compound & case & functional & remark & net Mo growth per cycle (200 °C) [atoms/nm²] \\
\hline
three-reactant thermal ALD of molybdenum on the Mo(110) facet, with a Mo(C$_{6}$H$_{6}$)(CO)$_{3}$ dose, then an O$_{2}$ dose, then a CH$_{3}$OH dose & doses: 10 Pa for 2 s then 100 Pa for 10 s then 100 Pa for 10 s, with 5 s purges & a mean-field microkinetic model on RPBE//rev-vdW-DF2 (worse than guessing on published processes) & this model missed its lab check; the model has no sink for the precursor's carbon, so any that stays limits growth; saturation is unsure, as dense layers rebuild the surface; unlimited, CVD-like growth from an endless supply of gas, with solid C favoured & 94 \\